1. amorphous In-Ga-Zn oxide (In:Ga:Zn = 1:1:2), In atom (bonded to 5 O; to 6 O without the defect; 3.17 Å from the defect) at interstitial H (charge -1; as H on metal; nearest metals Ga at 1.7 Å, Zn at 2.2 Å, In at 2.2 Å, Zn at 2.8 Å and In at 3.1 Å): HSE06 on r2SCAN geometries (remark: such values missed their lab check, which had only other elements; a learned potential made the glass; usually not the lowest form at this charge) nuclear quadrupole interaction constant C_Q(¹¹⁵In) -329 MHz
2. amorphous indium gallium zinc oxide with an atomic ratio of In:Ga:Zn = 4:2:3, O atom (neighbours Ga at 1.90 Å (which has 4 O), Zn at 1.96 Å (4 O), In at 2.13 Å (5 O), Zn at 2.14 Å (4 O); 2.1 Å from the defect) at an O vacancy (charge +2; the missing O was bonded to 1 Ga and 2 Zn; nearest metals Zn at 2.0 Å, Ga at 2.1 Å, Zn at 2.3 Å, In at 3.5 Å and Ga at 3.6 Å): LAK with a full core hole on r2SCAN geometries (remark: such values missed their lab check; a learned potential made the glass) O K-edge XANES onset shift (same atom, with defect minus without) 0.90 eV, O K-edge XAS spectral centroid relative to that of the same atom in the absence of the defect -0.42 eV
3. Al2Au (space group Fm-3m), B hopping between interstitial positions, ground state B on an Au site with the Au atom pushed out, 1 bar each of B2H6 and H2, dilute limit, no compound formation: PBEsol + harmonic transition-state theory on rescaled r2SCAN geometries and vibrations (remark: not checked against measurements; the lowest interstitial has a host atom off its site, which may take a high barrier to reach; the barrier differs much at the rougher settings that chose the path) log10 P (permeability in atoms/m/s, T = 100 °C) -13.2, log10 P (permeability in atoms/m/s, T = 400 °C) 5.3, log10 P (permeability in atoms/m/s, T = 800 °C) 14.0
4. ZrC (space group Fm-3m), vacancy-mediated Mn diffusion, substitutional on the C site, paired with V_C: RPBE on r2SCAN geometries (remark: the same calculation in r2SCAN missed its lab check; a lower path may be missing) activation energy for diffusion with a frozen-in vacancy concentration 1.64 eV
5. T-phase (P4mm) BaTiO3 (001) layer between two grounded Pt (001) contacts, 17 cation planes thick, ending in TiO2, fcc Pt strained to fit the film, abrupt single-domain model, with Hf in place of all the outermost cations at its top interface, polarized toward the top interface, at the interface that the polarization points toward: r2SCAN+rVV10 (remark: not checked against measurements) d_int (last cation plane of the film to first plane of the electrode) 2.16 Å, out-of-plane buckling of the electrode's atomic layer adjacent to the film 0.00 Å, net Bader charge on the half of the electrode adjacent to the interface -1.99 e/nm², mean O Bader charge (outermost O sites of the film) -1.24 e, maximum height of the film's O atoms above its outermost cation plane -0.34 Å
6. H-passivated Ge(001)-(2×1), reaction SnH4(g) + H* → SnH3* + H2(g) (exchange with a surface group; the two bonds swap partners) at a surface Ge atom, slab model with a 2.56 nm² lateral cell: HSE06-D3(BJ)//r2SCAN+rVV10 with a CCSD(T) cluster correction (remark: not checked against measurements) ΔE‡ (from the adsorbed state) 2.02 eV, TS energy vs. separated reactants 1.67 eV, reverse activation barrier measured from the adsorbed final state 2.45 eV, ΔE‡_overall, largest rise from any state to a subsequent one, desorption step included 2.02 eV
7. amorphous Ta2O5 capacitor with TiN(001) electrodes and 5.2 excess O atoms per nm², N atom (bonded to 4 Ti at 1.95 to 2.04 Å; 2.8 Å from the defect's centre; in the electrode's outer plane) at interstitial O (1.8 Å into the amorphous Ta2O5 from the electrode's outer plane) in a stack: r2SCAN ΔSCF (remark: atoms' shifts narrowly missed their lab check; one small model of the interface; includes a wider rearrangement of the stack; atoms move off their sites) change in the same atom's N 1s binding energy on introducing the defect -0.61 eV
8. (La, Sc) co-doped Ruddlesden-Popper Sr5Ti4O13 (1 La on Sr sites and 1 Sc on Ti sites per 2 formula units), stress-free P1 structure, lowest-energy arrangement identified: r2SCAN+rVV10 (remark: not checked against measurements) CN_eff(La) 9.6, maximum La displacement from the ideal position 0.05 Å, mean distance between titanium and its coordinating neighbours 1.952 Å, minimum bond length around Ti 1.911 Å, CN_eff(Ti) 5.9, maximum Ti displacement from the ideal position 0.12 Å
9. amorphous In-Ga-Zn oxide (In:Ga:Zn = 4:1:1), In atom (bonded to 4 O at 2.03 to 2.13 Å), defect-free, quenched sample 7: r2SCAN with semicore states (remark: such values missed their lab check, which had only other elements; a learned potential made the glass) nuclear quadrupole interaction constant C_Q(¹¹⁵In) -262 MHz
10. Ni3Si (space group Pm-3m), Nb_i defect: RPBE on r2SCAN geometries (remark: not checked against measurements; a lower, disordered structure isn't counted; it pushes an atom of Ni off its site) E_sol(Nb) vs. bulk Nb 3.56 eV
11. gas-phase protolysis MnCp2 + CH3CH2OH → Mn(CH3CH2O)Cp + CpH: ωB97M-V//ωB97X-D3(BJ) (remark: this method missed its lab check on transition metals' reaction enthalpies; a ground state's spin is unsure) ΔHr(T = 298 K) 43.3 kJ mol⁻¹, free enthalpy of reaction ΔrG at 100 °C and 1 bar 34.4 kJ mol⁻¹, free enthalpy of reaction ΔrG at 200 °C and 1 bar 32.4 kJ mol⁻¹, free enthalpy of reaction ΔrG at 300 °C and 1 bar 30.6 kJ mol⁻¹, free enthalpy of reaction ΔrG at 400 °C and 1 bar 29.0 kJ mol⁻¹
12. amorphous In-Ga-Zn oxide (In:Ga:Zn = 2:1:3), Zn atom (bonded to 4 O; to 5 O without the defect; 2.56 Å from the defect) at an O vacancy with one H 2.2 Å away (charge -1; as H on metal; the missing O was bonded to 1 Ga and 2 Zn; the metals nearest to the vacant site are In at 1.6 Å, In at 1.8 Å, Ga at 2.5 Å, Zn at 2.6 Å and Zn at 3.2 Å): LAK on r2SCAN geometries (remark: such values missed their lab check; a learned potential made the glass; the structure isn't a minimum in HSE06; metals trap two of the electrons, and in HSE06 such forms are almost never as stable as charge +1; includes a lasting rearrangement of the glass) QCC C_Q for Zn-67 11.0 MHz
13. α-quartz SiO2, Na_i-Zr_Si associate, charge 0, spin 1/2, about C1 symmetry, nucleus: Na with 6 O at 2.14 to 2.47 Å, part of the defect, 3.16 Å from the atom with the most spin: PBEsol on HSE06 geometries (remark: this charge is never the stable one; the isotropic part lacks core polarization) isotropic hyperfine constant A_iso of ²³Na 20.1 MHz, anisotropic ²³Na hyperfine constant b (A∥ = a + 2b) 0.49 MHz
14. clean C54-TiSi2(001), Ta atom (bonded to 5 N) of intact adsorbed Ta(NMe2)5, adsorbate coverage of 0.64 per nm²: r2SCAN ΔSCF on r2SCAN+rVV10 geometries (remark: its lab check passed, but had no case like this; the thin slab distorts; the surface is metastable, as it has a lower form; its calibration, in a metal, may not carry over; at best metastable, as a reacted form is lower; a charge-transfer final state, so the main line may lie higher; less sure for a transition metal in a compound) binding energy of the Ta 4f7/2 photoemission line (zero at the Fermi level, calibrated using one measured line) 24.99 eV
15. zinc blende ZnS (space group F-43m), C_S defect: HSE06 ZPL position for hole capture by a center of charge -2 1.95 eV, relaxation energy E_rel (hole capture, initial charge -2) 0.48 eV, mean phonon energy ħω for hole capture at q = -2 36 meV, lower bound on the Huang–Rhys factor S for hole capture in charge state -2 13.3, crossing-point barrier for nonradiative multiphonon hole capture by the center in charge state -2 1.13 eV, Eem (radiative h⁺ capture, initial charge -2) 1.47 eV
16. reaction in water with HF and Sn(OH)(CH3)2(OSn(OH)2(CH3)) as reactants and SnF(OH)(CH3)2 and Sn(OH)3(CH3) as products, 1 M undissociated species in pure water, implicit solvent only: PBE0-D3(BJ)/SMD//B3LYP-D4 (remark: checked against only a few measurements; the continuum hydrates HF too weakly) ΔG of reaction (25 °C) -47.9 kJ mol⁻¹